First-principles data

the gas-phase dissociative ionization e⁻ + WO2Me → W(O)Me⁺ + O + 2 e⁻ by r²SCAN-D4//ωB97X-D3(BJ) (remark: not checked against measurements) -> 0 K thermochemical threshold energy 15.14 eV
gas-phase dissociative ionization e⁻ + SiHMeCl → SiMeCl + H⁺ + 2 e⁻ by ωB97M-V//ωB97X-D3(BJ) (remark: not checked against measurements) -> 0 K thermochemical threshold energy 15.74 eV
gas-phase dissociative ionization e⁻ + AlCl2(OSiMe3) → AlCl(OSiMe3)⁺ (rearranged) + Cl + 2 e⁻ by r²SCAN-D4//ωB97X-D3(BJ) (remark: not checked against measurements) -> 0 K thermochemical threshold energy 11.72 eV
dissociation of an isolated RuCl3Br molecule into RuCl3 and Br⁻ upon capture of a free electron by B2GP-PLYP-D3(BJ)//ωB97X-D3(BJ) (remark: not checked against measurements; a ground state's spin is unsure) -> 0 K thermochemical threshold energy -1.00 eV
the gas-phase dissociative ionization e⁻ + PH2(OiPr) → PH(OiPr)⁺ + H + 2 e⁻ by CCSD(T)//ωB97X-D3(BJ) (remark: not checked against measurements) -> 0 K thermochemical threshold energy 10.80 eV
gas-phase dissociative ionization e⁻ + isoprene → CH3C(CH2)CHCH + H⁺ + 2 e⁻, parent molecule: 2-methyl-1,3-butadiene by r²SCAN-D4//ωB97X-D3(BJ) -> 0 K thermochemical threshold energy 18.10 eV
electron-induced heterolytic cleavage CHF2Br → CHFBr⁺ + F⁻ in the gas phase by ωB97M-V//ωB97X-D3(BJ) (remark: not checked against measurements) -> 0 K thermochemical threshold energy 9.96 eV
the gas-phase dissociative ionization e⁻ + Si(CF3)Cl2 → Si(CF3)Cl⁺ + Cl + 2 e⁻ by PBE0-D3(BJ)//ωB97X-D3(BJ) (remark: not checked against measurements) -> 0 K thermochemical threshold energy 12.71 eV